Simulation summary

## Li2PbIn in Fm-3m
LDA results
remark: doubtful
average DOS within approximately ±0.2 eV of the Fermi level: 0.406 states/eV per atom
average Fermi velocity: 10.26 10⁵ m/s